Calculated properties

Crystal, Symmetry, Method, Result
Cl₃RhSe₆, R3̄c, r2SCAN+rVV10, electron effective mass in the ab plane 2.4 m_e; m_e* along c 0.80 m_e
Br₃LiSn, Cmc2₁, r2SCAN+rVV10, conduction-band effective mass along a 0.32 m_e; effective electron mass in the b direction 2.6 m_e; m_e* along c 7.2 m_e
NaZn(OH)₃·3H₂O, P1̄, r2SCAN+rVV10, effective electron mass at 5° to the a direction 0.46 m_e; m_e* at 9° from the (010) plane normal 0.55 m_e; m_e* at 11° from c 0.56 m_e
Ba₃O₈Ta₂, R3̄m, r2SCAN, electron effective mass in the ab plane 0.40 m_e; m_e* along c 0.62 m_e
C₁₀H₁₃NO, P2₁, r2SCAN+rVV10, conduction-band effective mass along a 2.9 m_e; effective electron mass in the b direction 7.9 m_e
ordered Mg₀.₂₅Hg₀.₅Cd₀.₂₅S, I4̄2m, r2SCAN+rVV10, electron effective mass in the ab plane 0.15 m_e; m_e* along c 0.16 m_e
F₉K₃Mg₂Mn, P3̄m1, r2SCAN+U, electron effective mass in the ab plane 0.54 m_e; m_e* along c 0.55 m_e
ordered Rb₀.₅Li₃.₅SiO₄, C2/m, r2SCAN, electron effective mass m_e* at 13° from the (001) normal 0.56 m_e; effective electron mass at 13° to the a direction 0.58 m_e; effective electron mass in the b direction 0.60 m_e
YbFeTeO6, P-31c, r2SCAN+U, electron effective mass in the ab plane 13 m_e; m_e* along c 8.7 m_e
F₂NP, Cmc2₁, r2SCAN+rVV10, conduction-band effective mass along a 0.56 m_e; effective electron mass in the b direction 0.58 m_e; m_e* along c 0.59 m_e
Cu₂GeS₄Sr, I4̄2m, r2SCAN, electron effective mass in the ab plane 0.53 m_e; m_e* along c 0.51 m_e
Bi₂NiO₆Ti, P2₁/c, r2SCAN+U, m_e* at 6° from c 0.66 m_e; effective electron mass in the b direction 1.2 m_e; electron mass in a direction 6° away from the perpendicular to the b–c plane 1.7 m_e
HoNaO₇P₂, P2₁/c, r2SCAN, m_e* at 9° from c 0.51 m_e; effective electron mass in the b direction 0.53 m_e; electron mass in a direction 9° away from the perpendicular to the b–c plane 0.57 m_e
Cl₆PdS₂, P1̄, r2SCAN+rVV10, m_e* at 8° from c 0.86 m_e; electron effective mass along an axis tilted 25 degrees from [110] 2.7 m_e; electron effective mass along an axis tilted 26 degrees from [11̄0] 15 m_e
CsBr2F7, P21/c, r2SCAN, electron effective mass along an axis tilted 15 degrees from [101̄] 9.3 m_e; effective electron mass in the b direction 35 m_e
C3H10Cl2N2, P21/c, r2SCAN+rVV10, effective electron mass at 3° to the a direction 1.6 m_e; effective electron mass in the b direction 11 m_e; electron effective mass m_e* at 3° from the (001) normal 19 m_e
LiMnF5, Pmmn, r2SCAN+U, m_e* along c 0.39 m_e; conduction-band effective mass along a 27 m_e
K₂NpPuTe₄, P2/m, r2SCAN+rVV10, conduction-band effective mass along a 4.3 m_e; effective electron mass in the b direction 4.5 m_e
PtRuSn₂Ta₂, I4̄2d, r2SCAN, electron effective mass in the ab plane 0.34 m_e; m_e* along c 0.32 m_e
C₁₇H₁₉ClN₂S, Pc, r2SCAN+rVV10, effective electron mass at 11° to the a direction 2.8 m_e; electron effective mass m_e* at 11° from the (001) normal 3.7 m_e
Ba₂N₃P, Cmcm, r2SCAN, effective electron mass in the b direction 0.55 m_e; conduction-band effective mass along a 0.67 m_e; m_e* along c 0.91 m_e
AcPr₂Rb₃Te₆, C2/m, r2SCAN+rVV10, effective electron mass in the b direction 0.44 m_e; effective electron mass at 4° to the a direction 0.46 m_e; electron effective mass m_e* at 4° from the (001) normal 0.71 m_e
BaF₅In, C2/c, r2SCAN, m_e* along c 0.61 m_e; m_e* (⊥ bc) 0.64 m_e; effective electron mass in the b direction 0.69 m_e
Ta3W(PO4)6, R3, r2SCAN+U, electron effective mass in the ab plane 6.1 m_e; m_e* along c 6.1 m_e